Calculated properties

[r2SCAN+rVV10] clean GaAs(110) surface, etch step *GaCl + Cl2(g) → *GaCl-Cl + Cl (on 1 As), where Cl is shared with Ga (Cl2 splitting its Cl-Cl bond; once the site has reacted with 1 Cl2), 1.35 nm² cell (remark: charges from the smooth valence density): total Bader charge of the gas-derived atoms in the adsorbed product state = -1.07 e
[r2SCAN+rVV10 on r2SCAN geometries] AlAs in F-43m, brittle cleavage parallel to the (111) crystallographic plane, cut between atomic planes 2.46 Å apart, with Al outermost on one side and As on the other (remark: not checked against measurements): critical stress σ_c for rigid cleavage, estimated at the r²SCAN peak-stress opening = 19.1 GPa
[DD-PBE0 on HSE06 geometries] monoclinic HfO2, indium–niobium defect pair (InHf–NbHf), charge -1, spin 1/2, about C1 symmetry, nucleus: Hf with 7 O at 2.05 to 2.25 Å, 3.4 Å from the atom with the most spin (remark: hardly checked against measurements for such a metal; the isotropic part lacks core polarization): ¹⁷⁷Hf isotropic hyperfine parameter a_iso = 5.46 MHz, ¹⁷⁷Hf dipolar HFC A_dip (A∥ = A_iso + 2A_dip) = 0.53 MHz
[r2SCAN+rVV10] stibnite (S3Sb2), sodium at an interstitial site (Na_{i}) (remark: this charge state isn't settled): Q_Bader(Na), q = -1 = 0.83 e
[r2SCAN+rVV10] ScF3(100) at its fivefold site, ligand transfer F* + SiCl3(CH3) → Cl* + SiFCl2(CH3), which hands Cl to a top Sc atom (originally bonded to 5 F), 1.62 nm² cell (remark: not checked against measurements): energy of the most strongly bound state found relative to the separated reactants = -1.43 eV, ΔE_r from the lowest-energy bound state found to the separated products = 0.95 eV
[r2SCAN+rVV10] fluorinated anatase TiO2(001) slab, terminal F density 4.7 nm⁻², etch step HBr(g) → Br (on 1 Ti) + H (on 1 O), with the surface's Ti-F formed (HBr splitting its H-Br bond, starting over Ti and O), 1.28 nm² cell (remark: not checked against measurements; a higher saddle may lie on the way; the saddle covers only a later part of the step): ΔE‡ relative to the adsorbed state = 0.20 eV, E_TS − E_separated reactants = -0.11 eV, max_(i<j) (E_j − E_i) along the reaction path = 0.20 eV
[transition-state theory on PBE0-D3(BJ) on r2SCAN+rVV10 geometries] GeS2 in non-crystalline form, one Ne atom (remark: not checked against measurements; a learned potential made the glass; uncertain by an order of magnitude or more; a real film may be far more permeable; in some cells the top is approximate, as no saddle converged, or the barrier is only a lower bound for its path): log₁₀[P/(mol m⁻¹ s⁻¹ Pa⁻¹)] for the dilute gas at 25 °C, 5-cell median = -18.6, log₁₀[P/(mol m⁻¹ s⁻¹ Pa⁻¹)] for the dilute gas at 200 °C, 5-cell median = -16.6, log₁₀[P/(mol m⁻¹ s⁻¹ Pa⁻¹)] for the dilute gas at 400 °C, 5-cell median = -15.6
[PBEsol + Landauer transport] W-for-Co substitution at the Σ3 (112)[1-10] STGB of fluorite-structured CoSi2, 0.96 solute atoms per nm² (remark: the same calculation in r2SCAN missed its lab check on pure metals' clean boundaries; may not be converged): solute-induced increase in specific grain boundary resistance = 0.34 fΩ m², resistance–area product (RA) = 1.94 fΩ m², mean reflection coefficient for electrons = 61.3 %, Landauer conductance per unit area = 0.3161 ×10¹⁵ S/m²
[optB88-vdW//rev-vdW-DF2] Al(C2H5)3Cl* dissociating to Al(C2H5)2Cl* + C2H5* on Al/Cu-terminated η2 CuAl(001) in the b < c < a axis convention (remark: this method puts whole depositions too far uphill): ΔE_r (each adsorbed species calculated separately) = -0.69 eV
[rev-vdW-DF2 with HSE06 band edges] ordered In0.5Al0.5P in P-4m2, silicon substituting for phosphorus (SiP), with the pure elements as reservoirs (remark: not checked against measurements): defect formation energy at mid-gap = 1.71 eV, favoured charge state with the Fermi energy at the middle of the band gap = -1 e
[RPBE at r2SCAN's lattice] diamond cubic Si in Fd-3m, S on Si's site next to Se on Si's site, charge +1, C3v symmetry, atom: the defect's S, with 3 Si as neighbours: highest single-atom vibrational wavenumber in a 64-site cell with one k-point and all other atoms frozen = 294 cm-1
[DFT (r2SCAN)] NV in Fm-3m, in tension along [111], other stresses relaxed (remark: in r2SCAN the structure is unstable, or nearly so, even before it's strained): stored elastic energy at 1% elongation = 1.0 meV per atom, stored elastic energy at 2.5% elongation = 6.3 meV per atom, stored elastic energy at 5% elongation = 23.8 meV per atom, stored elastic energy at 7.5% elongation = 50.8 meV per atom, stored elastic energy at 10% elongation = 85.4 meV per atom, stored elastic energy at 12.5% elongation = 126.8 meV per atom